## IrMn in Cmmm
PBEsol results
remark: not the ground state
E_form: 0.14 eV atom⁻¹

## Ge7C in P-43m
PBEsol results
E_form: 0.30 eV atom⁻¹

## CsCl-type RhIn in Pm-3m
RPBE results
E_form: -0.35 eV atom⁻¹

## NbW3Se8 in Pmm2
r²SCAN+D3(BJ) results
E_form: -0.70 eV atom⁻¹

## ScInSe3 in Cm
PBE results
E_form: -1.04 eV atom⁻¹

## Ti3Ta5C4 in P3m1
PBEsol results
E_form: -0.57 eV atom⁻¹

## ZrTaSi2 in Pmc21
PBE+rVV10L results
remark: doubtful: it includes the strain energy of another functional's geometry
E_form: -0.68 eV atom⁻¹

## K2TaNbO6 in Fm-3m
PBEsol results
E_form: -2.67 eV atom⁻¹